DFT results

Compound & System & Functional & Indium-115 quadrupole coupling constant eQV_zz/h [MHz] & Voronoi spin population of the atom [electrons] \\
\hline
c-diindium trioxide & molybdenum substitutional on indium next to an interstitial fluorine atom, charge 0, spin 1, on the In site with 6 O at a mean 2.19 Å, about C1 symmetry, nucleus: In with 6 O at 2.11 to 2.21 Å, 3.41 Å from the atom with the most spin & r²SCAN on HSE06 geometries & 178 & 0.007 \\